With rev-vdW-DF2, we obtain for NHNH(ads) on Mo(111) a smallest bond length between N of the adsorbate and Mo of the surface of 2.13 Å, a N–H bond length in the adsorbate of 1.03 Å and a nitrogen–nitrogen bond length in the adsorbate of 1.42 Å.
With rev-vdW-DF2, we obtain for NHNH on Mo/N-terminated β-Mo₂N(001) a smallest bond length between N of the adsorbate and Mo of the surface of 2.18 Å, a N–H bond length in the adsorbate of 1.03 Å and a nitrogen–nitrogen bond length in the adsorbate of 1.44 Å.